DFT results

Au adatom on freestanding monolayer 2H-WS$_{2}$ under 2% biaxial tensile strain | r2SCAN+rVV10 (remark: not checked against measurements) | binding energy of the free neutral atom to the sheet (positive if bound) 0.97 eV
single Cl adatom on a free-standing MoS$_{2}$ (2H) monolayer at 2% biaxial compression | rev-vdW-DF2 (remark: not checked against measurements) | binding energy of the free neutral atom to the sheet (positive if bound) 0.97 eV
Si adatom on freestanding monolayer 1T-PtSe$_{2}$ | r2SCAN+rVV10 (remark: depends on the cell's size; the same atoms are lower as another defect; not checked against measurements) | binding energy of the free neutral atom to the sheet (positive if bound) 3.58 eV
F adatom on freestanding monolayer 2H-WSe$_{2}$ under 2% biaxial tensile strain | r2SCAN+rVV10 (remark: not checked against measurements) | binding energy of the free neutral atom to the sheet (positive if bound) 1.55 eV
K adatom on freestanding monolayer 1T-SnSe$_{2}$ | rev-vdW-DF2 (remark: depends on the cell's size; not checked against measurements) | binding energy of the free neutral atom to the sheet (positive if bound) 2.90 eV
extra Al atom on the Se side of free-standing Janus monolayer WSSe in the 2H phase | HSE06 (remark: not checked against measurements) | binding energy of the free neutral atom to the sheet (positive if bound) 0.64 eV